{"compound": "Lu2Os2Si2C", "space_group": "C2/m", "method": "r²SCAN", "density of states at the Fermi energy [per eV per atom]": 0.27}
{"compound": "La₄Pd₃Sn", "space_group": "Pmm2", "method": "r²SCAN", "density of states at the Fermi energy [per eV per atom]": 0.67}